crystal; space group; system; method; remark; unit cell dimension a [Å]; unit cell dimension c [Å]; crystallographic density D_x [g/cm3]; average distance from each atom to its closest neighbor [Å]; shortest Fe nearest-neighbour distance [Å]; longest Fe bond length in the first coordination shell [Å]
Mn3Fe3PtCo; P4mm, No. 99; +0.75% isotropic strain within the (001) plane; GGA-PBEsol; doubtful; 3.560; 7.043; 10.91; 2.442; 2.440; 2.590